Computed values

CuNbO3 [P21/c], copper on the niobium site, Δμ at the growth limit of lowest defect ΔH_f | r2SCAN with HSE06 band edges (remark: further charges may be stable) | formation energy with the Fermi level at midgap: 0.39 eV
Ca3Ga2N4 [C2/c], gallium interstitial | r2SCAN with HSE06 band edges | PL band maximum ħω_max for radiative capture of a CBM electron in charge state +2: 0.60 eV | PL FWHM (300 K, electron capture, initial charge +2): 0.59 eV
RhIr2Te6 [C2/m], 193Ir Mössbauer spectrum | r²SCAN | ΔE_Q(Ir): -1.72 mm/s | principal EFG component V_zz at the Ir site: -10.4 ×10²¹ V/m² | EFG asymmetry parameter η at the Ir site: 0.67
γ-Ca2SiO4 [Pnma], Cl on O's site, site 8d at 0.16 0.56 0.3, in the growth that favours it most | r2SCAN with HSE06 band edges | formation energy with the Fermi level at midgap: 0.87 eV
Hf4NbIr3 [I4/mmm] | r²SCAN | principal EFG component V_zz at the Hf site: -6.49 ×10²¹ V/m² | EFG asymmetry parameter η at the Hf site: 0.35 | size of the Hf NMR quadrupolar coupling C_Q: 529 MHz | max. NQR freq. (Hf): 112 MHz
Sc4NiRh2Pt [R-3m] | r²SCAN | principal EFG component V_zz at the Pt site: -1.41 ×10²¹ V/m² | EFG asymmetry parameter η at the Pt site: 0.00
BaLaCuS3 [Pnma] | r2SCAN + spin-orbit coupling (remark: The undoped crystal's own electrons and holes change the coefficient by 10 μV/K or more up to 10¹⁸ per cm³ at 900 K, and the second set's often at heavier doping and lower temperature too. Those values hang on the gap, and on giving electrons and holes the same relaxation time. r2SCAN usually makes a gap too narrow) | σ_aa/τ at zero doping and T = 600 K: 2.2e-05 ×10¹⁸ per Ω m s | σ_bb/τ at zero doping and T = 600 K: 4.6e-05 ×10¹⁸ per Ω m s | intrinsic c-axis conductivity normalised by the relaxation time τ at 600 K: 1.7e-05 ×10¹⁸ per Ω m s
MnZn13 [C2/m] | r²SCAN | elastic anisotropy index Aᵁ: 0.92